Computed values

[a mean-field microkinetic model on optB88-vdW//rev-vdW-DF2 (worse than guessing on published processes)] thermal ALD of ZrAl3 on Al-terminated D023-ZrAl3(110) from ZrF4, then Al(CH3CH(CH2)CH3)3, doses: 10 Pa for 2 s then 100 Pa for 10 s, with 5 s purges (remark: this model missed its lab check; the cycles deposit an excess of the co-reactant's metal, off the film's composition; the co-reactant alone keeps depositing its own metal): net per-cycle Al growth at 200 °C = 1800 atoms/nm², net per-cycle Zr growth at 200 °C = 0.29 atoms/nm²
[a mean-field microkinetic model on rev-vdW-DF2 (worse than guessing on published processes)] thermal ALD of RuAl on Al-terminated RuAl(100) using RuCl₄ and then Al(CH₃)₃, doses: 10 Pa for 2 s then 100 Pa for 10 s, with 5 s purges (remark: this model missed its lab check; growth from the precursor alone may be false; saturation is unsure, as dense layers rebuild the surface; unlimited, CVD-like growth from an endless supply of gas, off the film's composition, with solid C favoured; the co-reactant alone keeps depositing its own metal; not yet steady; the outcome rests on a by-product's vapour pressure, which is very unsure): net per-cycle Al growth at 400 °C = 8.3 atoms/nm², net per-cycle Ru growth at 400 °C = 3.5 atoms/nm²
[a mean-field microkinetic model on optB88-vdW//rev-vdW-DF2 (worse than guessing on published processes)] thermal ALD of CuAl on Al/Cu-terminated η2-CuAl(001) (axes b < c < a) from [Cu(Me-amd)]2, then Al(C2H5)3, doses: 10 Pa for 2 s then 100 Pa for 10 s, with 5 s purges, Me-amd: N,N'-dimethylacetamidinate (remark: this model missed its lab check; growth from the precursor alone may be false; the precursor already loosens a ligand as it lands; the model has no sink for the precursor's carbon, so any that stays limits growth; no growth of CuAl; that may be false, as this functional puts deposition too far uphill): net per-cycle Al growth at 100 °C = 0.00 atoms/nm², net per-cycle Cu growth at 100 °C = 0.022 atoms/nm²
[a mean-field microkinetic model on r2SCAN+rVV10//rev-vdW-DF2 (worse than guessing on published processes)] thermal ABC-type ALD of Ni₂Al₃ (A = Ni(CH₂CHCH₂)₂, B = Al(CH₃)₂Cl, C = H₂) on Al-terminated Ni₂Al₃(10-11), doses: 10 Pa for 2 s then 100 Pa for 10 s then 100 Pa for 10 s, with 5 s purges (remark: this model missed its lab check; growth from the precursor alone may be false; the precursor already loosens a ligand as it lands; the model has no sink for the precursor's carbon, so any that stays limits growth; self-limited growth, with solid C favoured): net per-cycle Al growth at 200 °C = 0.35 atoms/nm², net per-cycle Ni growth at 200 °C = 0.31 atoms/nm²